Calculated properties

Q: What does HSE06+D4 give for As7Ga3In4 (space group R3m)?
A: The computed minimum direct band gap is 0.480 eV.

Q: What does PBEsol give for GeSe4Te (space group Cmmm) (pressure: 3 GPa)?
A: The crystal density is 5.707 g/cm^3 and the ΔV/V is -4.952 %.

Q: What does PBE+D3(BJ) give for Se2Sn (space group P-3m1) (using the PtSe2 cell parameters)?
A: The density of states within about 0.2 eV of the Fermi energy is 0.319 states/eV per atom.

Task: estimate the MACE-MPA-0 (machine-learned potential) result for As5Bi3 (space group R3m) (remark: doubtful: it relaxed to a cell whose proportions differ from the given one's by over 8%; without LO-TO splitting).
Answer: ω_max(Γ) 187 1/cm